Computed values

[r²SCAN] ordered Sb2Se1.5Te1.5 in C2/m, (0 1 0)-oriented surface, film 4.1 angstroms in thickness (remark: doubtful: it includes the strain energy of another functional's geometry): surface energy = 0.11 J/m2
[HSE06@PBE] HfO4Sn in P2/c, (0 0 1)-oriented surface, film 7.9 angstroms in thickness: calculated smallest direct gap = 3.831 eV
[revPBE] CuAu-type NiPt, (1 0 1)-oriented surface, film 17.4 angstroms in thickness: calculated band gap = 0.00 eV [observed: bulk Pt0.5Ni0.5 (alloy, disordered fcc, Fm-3m): band gap 0 eV (a metal, no gap)]
[r²SCAN] MgCdSSe in P3m1, (11-20) surface, 12.5 Å film: electron affinity = 3.78 eV
[PBEsol] AgAl4Co2Ru in R-3m, Ni substitutional on Co, sublattice concentration 1/8: density of states within about 0.4 eV of the Fermi level = 0.508 states/eV per atom, spin polarisation near the Fermi level = -7.72 %, net spin moment of the cell = 2.798 μB, largest spin moment on one atom = 0.436 μB
[PBE] CMgNi3 in Pm-3m (remark: doubtful): density of states within about 0.4 eV of the Fermi level = 0.673 states/eV per atom
[r²SCAN] L12 TaIr3 in Pm-3m, (111) surface, 9.1 Å film: density of states within about 0.2 eV of the Fermi level = 0.778 states/eV per atom
[optB88-vdW] NbS2Se2Sn in P3m1, Ta substitutional on Nb, sublattice concentration 1/4: density of states within about 0.4 eV of the Fermi level = 0.388 states/eV per atom
[PBEsol] MnCoNi2B2 in Fmm2, (110) surface, 7.2 Å film: surface energy = 2.77 J/m2
[revPBE] AgLi in P4/mmm: density of states within about 0.4 eV of the Fermi level = 0.305 states/eV per atom, Drude plasma energy (mean over directions) = 7.353 eV, Drude plasma energy (in the basal plane) = 7.398 eV, Drude plasma energy (along c) = 7.263 eV, resistivity times mean free path, ρλ (mean over directions) = 10.19 10⁻¹⁶ Ω m², resistivity times mean free path, ρλ (in the basal plane) = 10.07 10⁻¹⁶ Ω m²
[PBE] WTaSTe3 in Pm (remark: doubtful: it relaxed to a cell whose proportions differ from the given one's by over 8%): volume = 27.4 Å³/atom
[LDA] Ga2S3 in Imm2, (1 0 0)-oriented surface, film 12.6 angstroms in thickness: ionization potential = 6.14 eV